First-principles data

Formula & Symmetry & System & Theory & Remark & Result \\
\hline
gas-phase ion-pair formation e⁻ + Ta(NtBu)(OH)3 → Ta(OH)3⁺ + NtBu⁻ + e⁻ & - & - & PBE0-D3(BJ)//ωB97X-D3(BJ) & not checked against measurements & thermochemical threshold at 0 K 11.85 eV \\
diamond-cubic Ge & Fd$\bar{3}$m & substitutional Ag, net spin 2 μB at charge -1 and 1 μB at charge -2 & HISS & the spin is unsure & configuration coordinate displacement ΔQ for the -1/-2 transition 2.41 amu^½ Å; maximum atomic displacement between charge states -1 and -2 0.09 Å \\
reaction Rh(acac)(CO)2* → Rh(acac)(CO)* + CO* on Rh(111) precovered with 10.2 Si per nm² & - & 1.57 nm² cell, acac: acetylacetonate & RPBE//rev-vdW-DF2 & - & forward barrier E$_a$,fwd, referenced to the adsorbed reactant 0.83 eV; transition-state level on the energy profile, with the gas-phase reactant as zero -0.76 eV \\
Ir/Cu(100) surface alloy with 0.25 ML Ir in the top layer & - & - & r²SCAN+rVV10 & the added element's arrangement is assumed & work function 5.06 eV \\
O vacancy with 2 Al occupying the place of 2 neighboring Hf in the interfacial region of amorphous HfO$_2$ on amorphous InGaZn$_4$O$_7$ & - & 0.2 Å into the amorphous HfO2 from interface 1 & hybrid DFT (HSE06) & one site in one model; shallow levels aren't counted; includes a wider rearrangement of the stack & stable charge q between the valence and conduction band edges of a-InGaZn$_4$O$_7$ 0.00 e \\
one Cr atom on free-standing monolayer h-BN with a six-atom hole (one ring) & - & where it lands, in a periodic sheet of 66 atoms & HSE06+rVV10 on r²SCAN+rVV10 geometries & - & HOMO level, with the atom-side vacuum level as zero -5.81 eV; E$_{LUMO}$ − E$_{vac}$ (atom side) -3.39 eV \\
(101)-oriented α-cristobalite SiO$_2$ with surface concentrations of 2.4 × 10¹⁴ OSi(CH3)3/cm² and 2.4 × 10¹⁴ OH/cm² & - & O atom (in C5H10O2; bonded to C, and to Si of the surface) of reacted tBuCOOH (turned into C6H13O2 (with CH3 from the slab, on Si)), coverage 0.61 per nm² & HSE06 ΔSCF on r²SCAN+rVV10 geometries & not checked against measurements; one of several forms of this termination; other products may be lower & core-level O 1s binding-energy shift (relative to O bonded to C in gaseous tBuCOOH) -0.90 eV \\
m-ZrO$_2$ ($\bar{1}$01) slab in vacuum (P21/c, 8 cation layers) & - & with 3 H2O taken up on each face per 35 Å² cell & one-shot HSE06 on r²SCAN+rVV10 orbitals and geometries & this method missed its lab check; sensitive to the arrangement of H; the k-mesh can miss a band edge & mean bulk-based ionization potential (IP) of the top and bottom surfaces 7.13 eV \\
a-InGaZnO$_4$ (cooling rate 3 K/ps) & - & Zn atom (bonded to 4 O at 1.93 to 2.00 Å), defect-free, quenched sample 7 & r²SCAN with semicore states & such values missed their lab check; a learned potential made the glass & ⁶⁷Zn NMR quadrupolar coupling parameter C_Q -11.9 MHz \\
the reaction MoO2F2* → MoO2F* + F* on Mo(110) precovered with 10.7 H per nm² & - & 1.12 nm² cell & harmonic transition-state theory on optB88-vdW//rev-vdW-DF2 & the same calculation in rev-vdW-DF2 missed its lab check on clean surfaces' barriers; may be too fast, as any rise to the separated fragments isn't counted & lg(k$_{fwd}$/s⁻¹) at 200 °C 8.9; lg(k$_{fwd}$/s⁻¹) at 300 °C 9.7; lg(k$_{fwd}$/s⁻¹) at 400 °C 10.2; log10 γ (reaction probability per gas-phase collision with the surface, no blocking by the layer, 300 °C) 0.0 \\
GaAs (F-43m) with Si on 3.12% of the As sites (6.9×10²⁰ cm⁻³) & - & periodic array of neutral dopants, at the undoped r2SCAN lattice, no spin-orbit coupling & TASK on r²SCAN geometries & the same calculation in HSE06 missed its lab check & optical band gap widening of the undoped host with the same number of holes in the rigid-band model 0.421 eV; conductivity effective mass of the undoped host with the same number of holes in the rigid-band model 0.400 m0; bare plasma energy for the same number of holes in the rigid bands of the undoped host 1.54 eV \\
aqueous conversion of [Cr(HO2)3(H2O)3] (octahedral, quartet, ligand bound by 3 O, protonated at O ×3) to [Cr(HO2)3(H2O)2] (octahedral, quartet, ligand bound by 3 O and 1 OH, protonated at O ×2 and coordinated O) & - & balanced by liquid water; ligand, in any protonation state: peroxide & LC-ωPBE-D3(BJ)/SMD//B3LYP-D4 with no outer waters & not checked against measurements & standard ΔG at 25 °C 15.1 kJ mol⁻¹ \\
zinc-blende Ge$_{0.5}$Si$_{0.5}$ & F$\bar{4}$3m & Ru atom occupying a Ge lattice site, ordered model, neutral, 1e20 defects/cm³ & HSE06 (partly with r²SCAN force constants) + T-matrix and Boltzmann transport & the same calculation in r2SCAN missed its lab check; from a small supercell, whose images affect the defect strongly; the real, disordered material conducts heat much less well & mean phonon-defect scattering rate τ⁻¹ at a frequency of 0.5 THz 0.0057 ns⁻¹; mean phonon-defect scattering rate τ⁻¹ at a frequency of 1 THz 0.090 ns⁻¹; mean phonon-defect scattering rate τ⁻¹ at a frequency of 1.5 THz 0.48 ns⁻¹; mean phonon-defect scattering rate τ⁻¹ at a frequency of 2 THz 2.4 ns⁻¹; mean phonon-defect scattering rate τ⁻¹ at a frequency of 3 THz 64 ns⁻¹; mean phonon-defect scattering rate τ⁻¹ at a frequency of 4 THz 42 ns⁻¹ \\
H$_2$O + Si(OH)(OSiH$_3$)(NHSiH$_3$)$_2$ → SiH$_3$(OH) + Si(OH)$_2$(NHSiH$_3$)$_2$ (in water) & - & undissociated molecules at 1 mol/L in pure water, no explicit solvent & ωB97M-V/C-PCM//B3LYP-D4 & checked against only a few measurements & ΔG of reaction (25 °C) 7.7 kJ mol⁻¹ \\
HfZrO4 & Pc & vacancy of O, on the O site with 2 Hf + 2 Zr neighbours at a mean 2.19 Å, net spin 0 μB at charge 0 and 1 μB at charge -1, in a metastable form at charge 0 & DFT (r2SCAN) & - & configuration coordinate displacement ΔQ for the 0/-1 transition 2.06 amu^½ Å; maximum atomic displacement between charge states 0 and -1 0.12 Å \\
the Ir vacancy on Ir/Si-terminated MnP-type IrSi(010) & - & ideal cut & DFT-PBEsol & the same calculation in r2SCAN missed its lab check on pure metals' adatoms; the perfect crystal would probably distort at 0 K; a lower path may exist; this ideal face wouldn't be stable in equilibrium; the crystal distorts easily, so it may depend on the cell & diffusion barrier E$_m$ along [100] 1.25 eV; migration energy barrier transverse to [100] 2.62 eV \\